Computed values

Task: estimate the r2SCAN+rVV10 result for SiH2(NMe2)2 adsorbed on bare monoclinic ZrO2(-111) (coverage 0.75 per nm², intact).
Answer: shortest bond from adsorbate N to surface Zr 2.42 Å, shortest bond from adsorbate H to surface Zr 2.19 Å, shortest bond from adsorbate Si to surface O 1.77 Å, largest change in Si-N bond length on adsorption 0.156 Å, largest change in Si-H bond length on adsorption 0.059 Å and largest change in C-N bond length on adsorption 0.039 Å